Computed values

first transition state in the aqueous cleavage of the Hf-O bond of Hf(OH)3-OSi(OH)3 (a cluster model of a silicate of Hf) by HCl, 3 further explicit waters, etchant at 1 mol/L, its parts already together, a path on which the metal first binds the new group; at this point: Hf-Cl forms by ωB97M-V/SMD//B3LYP-D4 => Wiberg index of the developing Hf···Cl bond 0.20